{"formula": "W₂MoSi", "sg": "P4₂/mmc, tetragonal", "xc": "BEEF-vdW", "remark": "doubtful: it includes the strain energy of another functional's geometry", "formation energy from the elements [eV atom⁻¹]": -0.12}
{"formula": "Co₃RhAs₄", "sg": "Pm, monoclinic", "xc": "r2SCAN+rVV10", "volume [Å³ per atom]": 13.6}